Rb3LaU2Se6 [C2/m]; r2SCAN+rVV10; m_e*[010]: 0.33 mₑ; electron mass parallel to the a-axis: 0.34 mₑ; m_e* (⊥ ab): 0.71 mₑ
K₂Cu₂Te₅ [Cmcm, #63]; r2SCAN+rVV10; avg. Bader charge (K): 0.79 e; avg. Bader charge (Cu): 0.20 e; avg. Bader charge (Te): -0.40 e
WRuPd [Cmcm, #63]; r²SCAN; lightness (L*): 83; a* (CIELAB colour): 0.00; color parameter b*: 2; CIELAB chroma: 2
Rb₂CaZn₃F₁₂ [R3̄m, #166]; r²SCAN; avg. Bader charge (Rb): 0.94 e; avg. Bader charge (Ca): 1.70 e; avg. Bader charge (Zn): 1.69 e; avg. Bader charge (F): -0.72 e
Ba₄GaSb₄ [P4₂/nmc, #137]; r2SCAN+rVV10; average Bader volume per Ba atom: 30.9 Å3; average Bader volume per Ga atom: 18.7 Å3; average Bader volume per Sb atom: 52.9 Å3
C₈H₉F₈N₄NiP [P4/nmm, #129]; r2SCAN+rVV10; average electron effective mass: 4.50 mₑ
Bi₁₂CoO₂₀ sillenite; r2SCAN+U; shear modulus μ: 31.4 GPa; Young's modulus: 80.5 GPa; Poisson's coefficient ν: 0.28; crystallographic density D_x: 9.06 g/cc; bulk modulus: 61.6 GPa; elastic anisotropy index Aᵁ: 0.67
TlGa2NpBr6 [P21/c]; r2SCAN+U; Tl 6s PDOS per atom integrated over occupied states: 2.0; Tl 6s-band center vs. VBM (occupied states): -4.24 eV; Tl 6p PDOS per atom integrated over occupied states: 0.8; Ga 4s PDOS per atom integrated over occupied states: 1.9; Ga 4s-band center vs. VBM (occupied states): -3.38 eV; Ga 4p PDOS per atom integrated over occupied states: 0.9
CaAu2Ga [Pnma]; r²SCAN; imaginary part of the dielectric constant due to interband transitions at 0.5 eV: 50; imaginary part of the dielectric constant due to interband transitions at 0.75 eV: 46; imaginary part of the dielectric constant due to interband transitions at 1 eV: 50; imaginary part of the dielectric constant due to interband transitions at 1.25 eV: 27; imaginary part of the dielectric constant due to interband transitions at 1.5 eV: 24; imaginary part of the dielectric constant due to interband transitions at 2 eV: 19
Ni₂VS₄ [Imma, #74]; r²SCAN; Ni 3d partial density of states at the Fermi level per eV per Ni atom: 0.35; V 3d partial density of states at the Fermi level per eV per V atom: 0.59; S 3p partial density of states at the Fermi level per eV per S atom: 0.18
CaCr₂F₁₂ [P1̄, #2]; r2SCAN+U+rVV10; average spin moment per Cr atom including induced moments: 1 Bohr magnetons
C₉H₁₂BIO₅ [P1̄, #2]; r2SCAN+rVV10; average electron effective mass: 17.00 mₑ